At the rev-vdW-DF2 level, CHCHCHCHCCH/W(110) shows a net Bader charge on the adsorbate of -2.26 e, a work function change on adsorption (one adsorbate per 1.14 nm²) of -0.58 eV and a highest harmonic wavenumber of the adsorbate of 3049 cm-1.
At the rev-vdW-DF2 level, a parallel bilayer of WGe2N4 sliding from AbBcBbA BcCaCcB to AbBcBbA CaAbAaC stacking (sites lettered from the bottom, anions in capitals) (remark: the same calculation in r2SCAN+rVV10 missed its lab check) shows a width of a shear domain wall (Frenkel-Kontorova model) of 6.45 nm.
At the HSE06 + one-dimensional multiphonon theory level, a hydrogen–titanium defect pair (Hᵢ–Ti_Al) in aluminum nitride (overall spin moment 0 μB when the defect charge is +2, 1 μB when it is +1, metastable arrangement when it is +1) (remark: one charge is never the lowest (negative U); the pair isn't bound at some charges; from an extrapolated curve; other routes probably dominate; depends on where the coupling is taken; such values missed their lab check badly, and real capture can be far faster) shows a direct multiphonon capture cross-section at 300 K (electron capture at charge +2) of 5.5e-19 cm², a direct multiphonon capture cross-section at 150 K (electron capture at charge +2) of 6.2e-19 cm², a direct multiphonon capture cross-section at 450 K (electron capture at charge +2) of 1e-18 cm², a direct multiphonon capture coefficient at 300 K (electron capture at charge +2) of 1.2e-11 cm³/s and an activation energy of the capture cross-section near 300 K (electron capture at charge +2) of 0.02 eV.
At the r2SCAN ΔSCF on r2SCAN+rVV10 geometries level, a C atom (in C6H6N; bonded to H and 2 C, and to 2 Co of the surface) of the adsorbed product of the step aniline → NHPh* + H* (aniline dissociates at a bond to H) on bare Co(0001) slab (adsorbed at an areal density of 1.19/nm²) (remark: not checked against measurements; the product may have lower forms) shows a core-level C 1s binding-energy shift (relative to C bonded to H and 2 C in gaseous aniline, C-C 1.39 to 1.40 Å, after adding the adsorbate-free surface's work function) of -0.15 eV, an initial-state part of the C 1s shift (relative to C bonded to H and 2 C in gaseous aniline, C-C 1.39 to 1.40 Å, after adding the adsorbate-free surface's work function) of 2.66 eV and a final-state (screening) part of the C 1s shift (relative to C bonded to H and 2 C in gaseous aniline, C-C 1.39 to 1.40 Å, after adding the adsorbate-free surface's work function) of -2.81 eV.
At the r2SCAN on HSE06 geometries level, a sodium–sodium defect pair (Na_Zn–Na_Zn) in zinc oxide (charge -1, spin 1/2, about Cs symmetry, nucleus: O with 2 Zn at 1.98 Å and 2 Na at 2.25 to 2.27 Å, with the most spin) (remark: in a test radical the isotropic part was over 25% off the all-electron value) shows an isotropic ¹⁷O hyperfine coupling a of -55.9 MHz and an axial ¹⁷O hyperfine coupling b (A∥ = a + 2b) of -73.3 MHz.
At the r2SCAN level, a Ga atom (with a share of the trapped electrons; neighbours O at 1.82, 1.86 and 1.91 Å; nearest metal Ga at 2.43 Å; 1.27 Å from the defect) at an O vacancy (charge 0; the missing O was bonded to 1 In and 2 Ga; nearest metals Ga at 1.3 Å, Ga at 1.8 Å, In at 2.4 Å, Ga at 3.3 Å and Ga at 3.6 Å) in amorphous indium-gallium oxide (1:5 In:Ga) (remark: such values missed their lab check; a learned potential made the glass) shows a quadrupole coupling C_Q of ⁷¹Ga of -22.2 MHz and a field-gradient asymmetry η of 0.27.
At the HSE06 on r2SCAN geometries level, an In atom (bonded to 6 O; 2.91 Å from the defect) at an O vacancy with one H 2.4 Å away (charge -1; as H on metal; the missing O was bonded to 1 Ga and 2 Zn; the metals nearest to the vacant site are Zn at 1.5 Å, Ga at 1.6 Å, Zn at 1.6 Å, Zn at 3.5 Å and Ga at 3.6 Å) in low-density amorphous InGaZnO₄ (5.24 g/cm³) (remark: such values missed their lab check, which had only other elements; a learned potential made the glass; metals trap two of the electrons, and in HSE06 such forms are almost never as stable as charge +1) shows a quadrupole coupling C_Q of ¹¹⁵In of 213 MHz.
According to HSE06 + one-dimensional multiphonon theory, platinum on a lattice site (Pt_C) in cubic diamond (carbon) (total magnetic moment 3 μB for q = -1 and 2 μB for q = -2) (remark: such values missed their lab check badly, and real capture can be far faster) has a direct multiphonon capture cross-section at 300 K (electron capture at charge -1) of 2.1e-19 cm², a direct multiphonon capture cross-section at 150 K (electron capture at charge -1) of 1.6e-20 cm², a direct multiphonon capture cross-section at 450 K (electron capture at charge -1) of 6.4e-19 cm², a direct multiphonon capture coefficient at 300 K (electron capture at charge -1) of 3.6e-12 cm³/s and an activation energy of the capture cross-section near 300 K (electron capture at charge -1) of 0.08 eV.
At the HSE06 ΔSCF level, an N atom (bonded to 4 Ga at 1.93 to 1.97 Å; 4.2 Å from the defect's centre; 1.6 Å into the GaN from the interface at the Ga face (0001) of GaN) at an N vacancy with added H (charge 0; 0.9 Å into the GaN from the interface at the Ga face (0001) of GaN) in a stack of pseudomorphic Al₀.₂₅Ga₀.₇₅N layer on a GaN(0001) substrate (remark: atoms' shifts narrowly missed their lab check; one small model of the interface; the alloy is an ordered stand-in) shows a core-level N 1s binding-energy shift (relative to the mean line inside the GaN without the defect) of -0.19 eV.
At the r2SCAN level, substitutional nickel on the aluminum site (Ni_Al) in Al₇BN₈ (No. 8) (alloy with ordered site occupancy, 4b crystallographic site with 4 adjacent nitrogen atoms, 1.90 Å away on average) shows a distance from the Ni atom to its nearest neighbour, N (charge +3) of 1.82 Å, a displacement of the Ni atom from the lattice site (charge +3) of 0.17 Å, a distance from the Ni atom to its nearest neighbour, N (charge 0) of 1.90 Å, a displacement of the Ni atom from the lattice site (charge 0) of 0.01 Å, a distance from the Ni atom to its nearest neighbour, N (charge -1) of 1.98 Å and a displacement of the Ni atom from the lattice site (charge -1) of 0.11 Å.
According to r2SCAN+rVV10, the reaction Si-H + HCl → Si-Cl + H2 of one molecule with one Si-H bond in hydrogenated a-Si containing 10 atomic percent hydrogen (represented by H₁₂Si₁₀₈) (at one 1.5 Å bond picked as typical, with the attacked Si bonded to H at 1.50, Si at 2.38, Si at 2.39 and Si at 2.41 Å, and the leaving H to 1 Si, with the molecule beside it, before it reacts) (remark: a learned potential made the glass) has a distance from the attacked Si to the leaving H of 1.53 Å, a distance from the attacked Si to the molecule's Cl of 3.27 Å, a distance from the molecule's Cl to the transferred H of 1.33 Å and a distance from the leaving H to the transferred H of 1.37 Å.
According to r2SCAN, an O atom (bonded to 2 Ga and 1 Zn; 2.78 Å from the defect) at an O vacancy (charge +2; the missing O was bonded to 3 Ga; nearest metals Ga at 2.4 Å, Ga at 2.7 Å, Ga at 2.9 Å, Ga at 3.3 Å and Ga at 3.5 Å) in amorphous In-Ga-Zn-O (In:Ga:Zn = 1:4:1) (remark: not checked against measurements; a learned potential made the glass; without the cell's charged background, about 0.2 eV higher per unit of positive charge; with the core hole its sign may differ) has an initial-state O 1s binding-energy shift (relative to its element's mean in the defect-free film) of -0.38 eV and an initial-state O 1s binding-energy shift (relative to the same atom without the defect) of 0.16 eV.
According to r2SCAN+rVV10, substitutional beryllium on the bismuth site (Be_Bi) in BiSbTe₃ (No. 10) (ordered alloy) has a Bader charge of the Be atom (defect charge -1) of 1.55 e.
According to RPBE, a single Cr adatom at a square-microfacet (A-type) step on the Ni(111) surface has a distance to the nearest Ni atom (at the step's foot) of 2.49 Å, a Bader charge (at the step's foot) of 0.62 e and a magnitude of its Hirshfeld spin moment (at the step's foot) of 3.88 μB.
According to HSE06, As vacancy close to the GaAs(110)/HfO₂ interface (depth 5.0 Å into GaAs from interface 1 (top GaAs(110)/HfO₂ interface), bonded to 4 Ga) (remark: one site in one model; one charge is only metastable; the defect moves or rebonds away from this site; this method missed its lab check; includes rebonding) has a vertical level above valence band of GaAs (charge -1 to -2) of 1.61 eV, a relaxation energy after the vertical transition (charge -1 to -2) of 0.35 eV, a vertical level above valence band of GaAs (charge -2 to -1) of 0.33 eV, a relaxation energy after the vertical transition (charge -2 to -1) of 0.94 eV and a mass-weighted displacement ΔQ between the charge states (-1/-2) of 20.5 amu^½ Å.
According to r2SCAN+rVV10, a freestanding (101)-oriented monoclinic HfO₂ (P21/c) thin film with a thickness of 8 cation layers (H₂O coverage of 3 per 41 Å² on each side) (remark: not checked against measurements) has a mean bond length of O bound to 3 cations (at the surface) of 2.08 Å, a mean Bader charge of O bound to 3 cations (at the surface) of -1.30 e, a mean bond length of OH bound to 1 cation (at the surface) of 2.06 Å, a mean Bader charge of OH bound to 1 cation (at the surface) of -0.69 e, a mean bond length of OH bound to 2 cations (at the surface) of 2.14 Å and a mean Bader charge of OH bound to 2 cations (at the surface) of -0.69 e.
At the LAK ΔSCF on r2SCAN geometries level, a Ta atom (bonded to 5 N at 2.06 to 2.38 Å; 2.1 Å from the defect's centre; in the electrode's outer plane) at an O vacancy (1.9 Å into the monoclinic HfO2(001) from the electrode's outer plane) in a stack of TaN(001)/m-HfO₂(001)/TaN(001) stack (remark: atoms' shifts narrowly missed their lab check; one small model of the interface; the stack has a lower, rebuilt form; atoms move off their sites) shows a core-level Ta 4f binding-energy shift (relative to the same atom without the defect) of -0.24 eV.
According to transition-state theory with Eckart tunneling on ωB97M-V//ωB97X-D3(BJ) (ωB97X-V for some structures), the exchange reaction MoBr₄(g) + Al(CH₃)₃(g) → Mo(CH₃)Br₃(g) + Al(CH₃)₂Br(g) (remark: not checked against measurements; in ωB97M-V at 300 °C it's limited by collisions, so only an upper bound; one step's saddle wasn't found in DFT; overstated, as the saddle lies below the reactants) has a log10 of the reaction probability per collision (100 °C, high-pressure limit) of 0.0, a log10 of the reaction probability per collision (200 °C, high-pressure limit) of 0.0, a log10 of the reaction probability per collision (300 °C, high-pressure limit) of -0.1 and a log10 of the reaction probability per collision (400 °C, high-pressure limit) of -0.4.
According to r2SCAN+rVV10, HfO₂ (polar orthorhombic Pca2₁) doped with La on 12.5% of the cation sublattice and charge-balanced by vacancies on 3.12% of O sites (lattice-matched to the polar phase's (001) plane under 0% biaxial strain, own minimum-energy orientation, cation disorder from a single Hf₂₈La₄O₆₂ SQS) (remark: not checked against measurements) has a shortest edge of the pseudocubic cell of 5.094 Å, a middle edge of the pseudocubic cell of 5.143 Å and a longest edge of the pseudocubic cell of 5.269 Å.
At the optB88-vdW//rev-vdW-DF2 level, (CH₃)₃CNH₂(a) → CH₃C(CH₂)(CH₃)NH₂(a) + H(a) on the Mo(110) surface with a preadsorbed chlorine density of 8.0 atoms/nm² (periodic surface cell of 1.12 square nanometres) (remark: the same calculation in rev-vdW-DF2 missed its lab check on clean surfaces' barriers; the layer rearranges into a higher form than its reference, and a lower one may exist; the barrier may be too high, as the path starts above the reactants' lowest state) shows an activation barrier from the adsorbed reactant of 1.50 eV.
At the r2SCAN-D4//ωB97X-D3(BJ) level, the gas-phase dissociative electron attachment e⁻ + V(NtBu)F3 → V(NtBu)F2 + F⁻ (remark: not checked against measurements; the double hybrid and the other functionals disagree) shows a thermochemical threshold energy at 0 K of 2.14 eV.
At the ωB97X-D3(BJ) level, the gas-phase reaction Sn(CH₃)₂I₂ + HI → Sn(CH₃)I₃ + CH₄ shows a Sn-I distance (new bond in the first product) of 2.63 Å, a Sn-I Mayer bond order (new bond in the first product) of 1.05, a Hirshfeld charge on the Sn in the first product of 0.36 e, a H-C distance (new bond in the second product) of 1.10 Å and a H-C Mayer bond order (new bond in the second product) of 1.00.
According to r2SCAN+rVV10, a 5-atom Sb cluster on bare β-Si₃N₄(0001) (most favorable lying-down configuration) (remark: the surface is metastable, as it has a lower form) has a shortest Sb-Sb distance within the cluster of 3.01 Å, a shortest distance to a surface N atom of 2.08 Å, a net Bader charge on the cluster of 2.21 e, a net Hirshfeld spin moment on the cluster of 0.7 μB and an adhesion energy against the free cluster frozen in this shape (positive if bound) of 12.71 eV.
According to harmonic transition-state theory on r2SCAN+rVV10//rev-vdW-DF2, Zn(C₂H₅)* + PtF₆* → Zn(C₂H₅)F* + PtF₅* on Pt(111) (remark: the same calculation in rev-vdW-DF2 missed its lab check on barriers; the path may rise further; only an estimate, as no saddle converged; further bonds break past the saddle) has a log10 of the backward rate constant in s⁻¹ (300 °C, per site at unit coverages) of 6.3.